Q: What does r2SCAN+rVV10 give for Fm-3m Pt(111) on R-3 MgTiO3(0001) (remark: this method failed a lab check: work of separation)?
A: The work of separation is 1.23 J/m².

Q: What does r2SCAN+rVV10 give for the BaF2(111)/SnO(001) interface?
A: The work of separation is 0.250 J/m², the shortest interatomic distance across the interface is 3.52 angstrom and the interface dipole is -0.0410 eV.

Q: What does r2SCAN+rVV10 give for the Ru(10-11)/cubic C(100) interface (remark: this method failed a lab check: work of separation)?
A: The work of separation is 4.93 J/m².

Task: estimate the r2SCAN+rVV10 result for R-3m RbLaS2(10-11) on I4/mmm Bi2O2Se(103).
Answer: work of separation 0.876 J/m², shortest interatomic distance across the interface 2.34 angstrom and interface dipole -1.11 eV

Q: What does r2SCAN+rVV10 give for the NaF(100)/PrOI(001) interface?
A: The work of separation is 0.176 J/m², the shortest interatomic distance across the interface is 3.32 angstrom and the interface dipole is -0.00647 eV.

Task: estimate the r2SCAN+rVV10 result for the BaSiF6(10-10)/monoclinic HfZrO4(001) [ferroelectric hafnia (100)] interface.
Answer: work of separation 0.679 J/m², shortest interatomic distance across the interface 2.31 angstrom and interface dipole -0.749 eV

Q: What does r2SCAN+rVV10 give for the CoSi2(111)/HgPo(100) interface?
A: The work of separation is 1.47 J/m², the shortest interatomic distance across the interface is 2.68 angstrom and the contact potential difference is 0.423 eV.

Task: estimate the r2SCAN+rVV10 result for the NaBr(110)/LiZnN(110) interface.
Answer: work of separation 0.626 J/m², shortest interatomic distance across the interface 2.40 angstrom and interface dipole -0.134 eV

Task: estimate the r2SCAN+rVV10 result for the CdTe(111)B/rhombohedral Al2O3(0001) interface, fit 2.
Answer: work of separation 1.08 J/m², shortest interatomic distance across the interface 2.26 angstrom and interface dipole -1.03 eV

Task: estimate the r2SCAN+rVV10 result for the KCl(100)/PbS(100) interface.
Answer: work of separation 0.462 J/m², shortest interatomic distance across the interface 3.20 angstrom and interface dipole -0.544 eV

Q: What does r2SCAN+rVV10 give for zircon-type ZrSiO4(100) with an Ir(001) overlayer (remark: this method failed a lab check: a work of adhesion's change between two substrates)?
A: The work of separation is 1.27 J/m², the W_ad (capped at 2γ_metal) is 1.27 J/m² and the equilibrium contact angle is 130 °.

Task: estimate the r2SCAN+rVV10 result for the ThIr5(0001)/AlSb(111)A interface, fit 2 (remark: this method failed a lab check: work of separation).
Answer: work of separation 3.10 J/m²

Q: What does r2SCAN+rVV10 give for the tetragonal ZrO2(100)/ferroelectric orthorhombic HfO2(110) interface, fit 2?
A: The work of separation is 3.86 J/m², the shortest interatomic distance across the interface is 2.11 angstrom and the interface dipole is -0.487 eV.

Task: estimate the r2SCAN+rVV10 result for the Pt(100)/SiB3(100) interface (remark: this method failed a lab check: work of separation).
Answer: work of separation 4.82 J/m²

Q: What does r2SCAN+rVV10 give for A-type sesquioxide-type La2O3(0001) with a Ta(110) overlayer (remark: this method failed a lab check: a work of adhesion's change between two substrates)?
A: The work of separation is 1.65 J/m², the W_ad (capped at 2γ_metal) is 1.65 J/m² and the equilibrium contact angle is 115 °.

Q: What does r2SCAN+rVV10 give for the Bi2Se3(0001)/Ag2GeS3(100) interface?
A: The work of separation is 0.259 J/m², the shortest interatomic distance across the interface is 3.28 angstrom and the interface dipole is -0.175 eV.